{"compound": "BaAlSiF", "space_group": "P4/nmm", "system": "neutral vacancy on the fluorine sublattice (V_F), vs. pure elements, 32 atoms/cell", "method": "DFT-HSE06", "remark": "doubtful: it includes the strain energy of another functional's geometry", "defect formation energy [eV]": 5.44}
{"compound": "Sr3ScIn12", "space_group": "P4/mmm", "system": "neutral Sr vacancy (site 2 of 2), 32-atom cell, from the pure elements", "method": "DFT-r2SCAN", "defect formation energy [eV]": 2.10}
{"compound": "Sn5Ge3Si6", "space_group": "P1", "system": "neutral germanium antisite on the silicon site (Ge_Si) (next to 1 Ge and 3 Sn), vs. pure elements, 28 atoms/cell", "method": "DFT-PBEsol", "defect formation energy [eV]": -0.12}
{"compound": "In4N3P", "space_group": "P3m1", "system": "neutral vacancy on the nitrogen sublattice (V_N) (site 3 of 3), vs. pure elements, 32 atoms/cell", "method": "DFT-r2SCAN", "defect formation energy [eV]": 1.80}
{"compound": "MnHfAs2O8", "space_group": "I-4m2", "system": "neutral O vacancy (3-fold site), 36-atom cell, from the pure elements", "method": "DFT-HSE06", "remark": "not the ground state; doubtful: it includes the strain energy of another functional's geometry", "defect formation energy [eV]": 2.27}
{"compound": "intermetallic Au5Cu7", "space_group": "C2/m", "system": "neutral vacancy on the copper sublattice (V_Cu) (site 1 of 4), Cu-rich limit, 36-atom supercell", "method": "DFT (LDA)", "remark": "doubtful: it includes the strain energy of another functional's geometry", "defect formation energy [eV]": 1.32}
{"compound": "intermetallic MnPd12Au3", "space_group": "P4/mmm", "system": "neutral palladium antisite on the gold site (Pd_Au) (site 1 of 2), vs. pure elements, 32 atoms/cell", "method": "SevenNet-0 (machine-learned potential)", "defect formation energy [eV]": 0.23}
{"compound": "palladium zinc selenide Pd8Zn2Se", "space_group": "P4/mmm", "system": "neutral vacancy on the selenium sublattice (V_Se), vs. pure elements, 44 atoms/cell", "method": "BEEF-vdW", "remark": "doubtful: it includes the strain energy of another functional's geometry", "defect formation energy [eV]": 1.58}
{"compound": "InAlPSb", "space_group": "Pmm2", "system": "neutral Sb-on-P antisite (site 2 of 3), 24-atom cell, from the pure elements", "method": "vdW-DF-C09", "defect formation energy [eV]": 0.70}
{"compound": "ordered In0.4Al0.6As0.6Sb0.4", "space_group": "Imm2", "system": "neutral antimony antisite on the aluminum site (Sb_Al) (site 3 of 3), vs. pure elements, 50 atoms/cell", "method": "rev-vdW-DF2", "remark": "doubtful: it includes the strain energy of another functional's geometry", "defect formation energy [eV]": 2.10}
{"compound": "sodium palladium oxide Na2PdO3", "space_group": "C2/m", "system": "neutral vacancy on the palladium sublattice (V_Pd), vs. pure elements, 36 atoms/cell", "method": "PET-OMat-S (machine-learned potential)", "defect formation energy [eV]": 5.12}
{"compound": "PbCl2-type CaF2", "system": "neutral fluorine self-interstitial (F_i), Ca-rich limit, 48-atom supercell", "method": "r2SCAN+D3(BJ)-ATM", "remark": "doubtful: it includes the strain energy of another functional's geometry", "defect formation energy [eV]": 7.41}
{"compound": "mercury zinc telluride HgZn5Te6", "space_group": "R3", "system": "neutral zinc antisite on the tellurium site (Zn_Te) (site 2 of 4), vs. pure elements, 24 atoms/cell", "method": "DFT-HSE06", "remark": "doubtful: it includes the strain energy of another functional's geometry", "defect formation energy [eV]": 4.25}
{"compound": "ScZn3AlO6", "space_group": "R3m", "system": "neutral O vacancy (site 2 of 6), 33-atom cell, from the pure elements", "method": "DFT-PBEsol", "defect formation energy [eV]": 3.84}
{"compound": "Zr3TaS8", "space_group": "R-3m", "system": "neutral C interstitial, 24-atom cell, from the pure elements", "method": "PET-OMAD-S (machine-learned potential)", "remark": "doubtful: it includes the strain energy of another functional's geometry", "defect formation energy [eV]": 2.11}
{"compound": "Sb6STe8", "system": "neutral Te vacancy (site 2 of 3) in a sheet, 30-atom cell, from the pure elements", "method": "DFT-r2SCAN", "defect formation energy [eV]": 1.21}
{"compound": "ordered Hf0.75Zr0.25Sb0.5As0.5", "space_group": "P3m1", "system": "neutral vacancy on the hafnium sublattice (V_Hf) (site 3 of 3), vs. pure elements, 32 atoms/cell", "method": "DFT-PBEsol", "defect formation energy [eV]": 2.42}
{"compound": "intermetallic RhPdGa", "space_group": "I4mm", "system": "neutral rhodium antisite on the gallium site (Rh_Ga), vs. pure elements, 27 atoms/cell", "method": "BEEF-vdW", "remark": "doubtful: it includes the strain energy of another functional's geometry", "defect formation energy [eV]": 2.06}
{"compound": "calcium chromium tantalum oxide Ca2CrTaO6", "space_group": "C2/m", "system": "neutral vacancy on the calcium sublattice (V_Ca), vs. pure elements, 40 atoms/cell", "method": "SOGGA11", "remark": "not the ground state; doubtful: it includes the strain energy of another functional's geometry", "defect formation energy [eV]": 4.15}
{"compound": "intermetallic YGaAl2", "space_group": "P4/mmm", "system": "neutral vacancy on the aluminum sublattice (V_Al), vs. pure elements, 32 atoms/cell", "method": "DFT-HSE06", "remark": "doubtful: it includes the strain energy of another functional's geometry", "defect formation energy [eV]": 0.94}
{"compound": "Ta4Al2CN", "space_group": "P-3m1", "system": "neutral vacancy on the nitrogen sublattice (V_N), vs. pure elements, 32 atoms/cell", "method": "DFT-PBEsol", "defect formation energy [eV]": 2.04}
{"compound": "Ba8Bi5Se", "space_group": "I-4", "system": "neutral Ba interstitial, 28-atom cell, from the pure elements", "method": "DFT-HSE06", "remark": "doubtful: it includes the strain energy of another functional's geometry", "defect formation energy [eV]": -0.51}
{"compound": "silver iridium fluoride Ag2IrF6", "space_group": "P-31m", "system": "neutral oxygen in an interstitial position (O_i), vs. pure elements, 27 atoms/cell", "method": "DFT (LDA)", "remark": "doubtful: it includes the strain energy of another functional's geometry", "defect formation energy [eV]": -1.24}
{"compound": "HfZrCTe", "space_group": "P6_3mc", "system": "neutral vacancy on the tellurium sublattice (V_Te), vs. pure elements, 32 atoms/cell", "method": "DFT-HSE06", "remark": "doubtful: it includes the strain energy of another functional's geometry", "defect formation energy [eV]": 3.05}
{"compound": "Ba2AgAuSb2", "space_group": "P-6m2", "system": "neutral Ag-on-Ba antisite, 24-atom cell, from the pure elements", "method": "AM05", "remark": "doubtful: it includes the strain energy of another functional's geometry", "defect formation energy [eV]": 4.11}
{"compound": "MnAgIn2Se4", "space_group": "I-42m", "system": "neutral Ag-on-In antisite, 32-atom cell, from the pure elements", "method": "MS-PBEl", "remark": "doubtful: it includes the strain energy of another functional's geometry", "defect formation energy [eV]": -0.55}
{"compound": "nickel boride Ni7B3", "space_group": "P6_3mc", "system": "neutral carbon in an interstitial position (C_i), Ni-rich limit, 40-atom supercell", "method": "DFT-r2SCAN", "defect formation energy [eV]": 2.29}
{"compound": "intermetallic Mg2YPd3", "space_group": "P4/mmm", "system": "neutral oxygen in an interstitial position (O_i), vs. pure elements, 24 atoms/cell", "method": "r2SCAN+D3(BJ)", "defect formation energy [eV]": -4.31}
{"compound": "Y8BiTe4Se3", "space_group": "R-3m", "system": "neutral tellurium antisite on the selenium site (Te_Se), vs. pure elements, 32 atoms/cell", "method": "DFT-PBEsol", "defect formation energy [eV]": 0.94}
{"compound": "intermetallic Ta2CrFe3", "space_group": "R-3m", "system": "neutral tantalum antisite on the chromium site (Ta_Cr), vs. pure elements, 24 atoms/cell", "method": "DFT-r2SCAN", "defect formation energy [eV]": 0.29}
{"compound": "tantalum titanium tin selenide TaTi2Sn2Se10", "space_group": "P3m1", "system": "neutral vacancy on the tin sublattice (V_Sn) (site 1 of 2), vs. pure elements, 45 atoms/cell", "method": "HSE06+D3(BJ)", "remark": "doubtful: it includes the strain energy of another functional's geometry", "defect formation energy [eV]": 5.46}
{"compound": "intermetallic HfPtNi4", "space_group": "F-43m", "system": "neutral vacancy on the nickel sublattice (V_Ni), vs. pure elements, 24 atoms/cell", "method": "DFT (LDA)", "remark": "doubtful: it includes the strain energy of another functional's geometry", "defect formation energy [eV]": 1.87}